Simulation summary

DFT-PBEsol predicts that VTaO5 in Pm has a lattice constant a of 3.785 Å, a lattice constant b of 3.635 Å, a lattice constant c of 6.362 Å, a density of 5.998 g/cm³, a mean distance to the nearest neighbour of 1.822 Å and a β of the conventional cell of 99.41 °.